Calculated properties

Task: estimate the HSE12 result for PdAuAg4 (C2/m, monoclinic).
Answer: near-Fermi-level density of states (DOS, window half-width ≈ 0.2 eV) 0.203 states/eV per atom

Q: What does HSE06 hybrid DFT give for a neutral missing titanium atom in In2TiO5 (Cmcm, orthorhombic) (32-atom simulation cell)?
A: The calculated largest gap near EF is 2.140 eV, the calculated E_LUMO − E_HOMO is 2.140 eV, the total spin magnetic moment of the cell is 2 μ_B and the largest local spin magnetic moment μ_spin is 0.623 μ_B.

Q: What does r2SCAN meta-GGA give for a neutral missing niobium atom (site 1 of 4) in TaNb4CN4 (I4mm, tetragonal) (50-atom simulation cell) (remark: doubtful: the average over energy may be far from the value at the Fermi level itself, and can even change the other way)?
A: The near-Fermi-level density of states (DOS, window half-width ≈ 0.4 eV) is 0.353 states/eV per atom.

Q: What does r2SCAN meta-GGA give for a (001) film of Ta4Mo (about 8 Å thick ({100} on the underlying cubic axes), with V for the outermost Ta)?
A: The near-Fermi-level density of states (DOS, window half-width ≈ 0.2 eV) is 1.020 states/eV per atom.